| Compound | Symmetry | System | Theory | Remark | Isotropic hyperfine parameter a for ¹⁷O [MHz] | ¹⁷O anisotropic hfi parameter (A∥ − a)/2 [MHz] | Oxygen-17 quadrupole coupling constant (QCC) [MHz] | Spin density integrated over the atom's Voronoi cell [electrons] |
|---|---|---|---|---|---|---|---|---|
| monoclinic HfO2 | No. 14 | Y_{Hf}-Y_{Hf}, charge -1, spin 1/2, about C1 symmetry, nucleus: O with 1 Hf at 2.09 Å and 2 Y at 2.26 to 2.33 Å, with the most spin | PBEsol on HSE06 geometries | a lower, rearranged state exists | -18.1 | -75.3 | -8.97 | 0.520 |